DFT results

1. Ti3Rh2Au3 (P-62m): DFT (r2SCAN) colour parameter L* 78, CIE a* -1, b* 1, chroma in the CIE L*a*b* colour space 1
2. ordered LaTe0.5S0.5 (R-3m): r2SCAN+rVV10 hyperbolic window width 0.19 eV, average interband dielectric loss factor ε″ over the 800–2500 nm band 33
3. Ba2NbN3 (Cmce): hybrid DFT (HSE06) computed VBM–CBM gap 2.9 eV
4. La5RhSn2 (Pbam): DFT (r2SCAN) shortest La–Rh distance 2.70 Å, shortest La–Sn distance 3.33 Å
5. Ta2Nb3Al (Cmmm): DFT (r2SCAN) density of states at the Fermi level 1.01 per eV per atom
6. Mg2TiAl5 (I4/mmm): DFT (r2SCAN) hyperbolic window width 0.00 eV, average interband dielectric loss factor ε″ over the 800–2500 nm band 46
7. HgMnTeO6 (P312): r2SCAN+U local magnetic moment on Mn 2.63 μ_B
8. URuGa5 (P4/mmm): DFT (r2SCAN) density of states at the Fermi level 0.54 per eV per atom
9. ErNiSi2 (Cmcm): DFT (r2SCAN) elastic modulus c44 93.3 GPa, elastic modulus c55 76.0 GPa, elastic modulus c66 81.4 GPa
10. SrY3S4 (Cmmm): DFT (r2SCAN) elastic modulus c44 35.2 GPa, elastic modulus c55 93.2 GPa, elastic modulus c66 35.4 GPa
11. MgCoGa2 (P2_1/c): DFT (r2SCAN) plasma frequency ω_p 0.87 eV, rms band velocity at the Fermi level 1.91 ×10⁵ m/s, product of electrical resistivity ρ and carrier mean free path λ 140 ×10⁻¹⁶ Ω m², ω_p,min 0.78 eV, max. plasma freq. 1.00 eV, ρ × λ (best axis) 110 ×10⁻¹⁶ Ω m²
12. C7H5ONS (P2_1): r2SCAN+rVV10 first-order pressure coefficient of the electronic gap -229 meV/GPa, computed volume deformation potential of the band gap a_V 2.72 eV, computed dE_g^dir/d ln V 0.22 eV, bulk modulus of elasticity 11.9 GPa
13. BaY2O4 (Cmcm): DFT (r2SCAN) Bader partial charge averaged over Ba sites 1.52 e, Bader partial charge averaged over Y sites 2.18 e, Bader partial charge averaged over O sites -1.47 e
14. Sr2CuO2F2 (I4/mmm): DFT (r2SCAN) electron effective mass m* 1.10 m_e
15. RuRh5B4 (C2/m): DFT (r2SCAN) principal component of the electric field gradient at the ruthenium site -8.98 ×10²¹ V/m², Ru quadrupolar asymmetry parameter η_Q 0.06, magnitude of the Ru quadrupole coupling constant 99.9 MHz, highest Ru NQR frequency 30.0 MHz
16. Ti5Au6Al (Immm): DFT (r2SCAN) shortest Au–Al distance 2.58 Å, shortest Ti–Au distance 2.74 Å
17. Ba2Zn3Sn (Fmmm): DFT (r2SCAN) orbital-resolved DOS at E_F for Ba 5d (eV⁻¹ per Ba atom) 0.55, orbital-resolved DOS at E_F for Zn 3d (eV⁻¹ per Zn atom) 0.004, orbital-resolved DOS at E_F for Sn 5s (eV⁻¹ per Sn atom) 0.020, orbital-resolved DOS at E_F for Sn 5p (eV⁻¹ per Sn atom) 0.34
18. Be2(BO3)I (R-3c): DFT (r2SCAN) principal component of the electric field gradient at the iodine site 43.4 ×10²¹ V/m², I quadrupolar asymmetry parameter η_Q 0.00, magnitude of the I quadrupole coupling constant 722 MHz, highest I NQR frequency 217 MHz
19. double perovskite LiNd2IrO6: hybrid DFT (HSE06) (remark: 4f levels left out) computed VBM–CBM gap 1.6 eV
20. Ta2MoTe6 (C2/m): r2SCAN+rVV10 elastic modulus c46 11.5 GPa
21. HfNbRu2 (Fm-3m): DFT (r2SCAN) Fermi-level density of states g(E_F) in the presence of SOC 0.77 per eV per atom, cohesive energy with SOC 6.68 eV/atom
22. La3Pd5Ge (Imma): DFT (r2SCAN) Ge 4s electron count per atom (filled states) 1.4, normalized first moment of the occupied Ge 4s projected density of states about E_F -9.13 eV, Ge 4p electron count per atom (filled states) 2.9, normalized first moment of the occupied Ge 4p projected density of states about E_F -3.20 eV
23. cupric fluoride (Pbcn): r2SCAN+U Cu 3d electron count per atom (filled states) 9.1, DOS-weighted average of E − E_VBM over occupied Cu 3d states -2.63 eV, F 2p electron count per atom (filled states) 5.7, DOS-weighted average of E − E_VBM over occupied F 2p states -2.99 eV
24. Bi2Sn2Te5 (P-3m1): r2SCAN+rVV10 Te 5s electron count per atom (filled states) 1.8, normalized first moment of the occupied Te 5s projected density of states about E_F -11.64 eV, Te 5p electron count per atom (filled states) 4.3, normalized first moment of the occupied Te 5p projected density of states about E_F -3.17 eV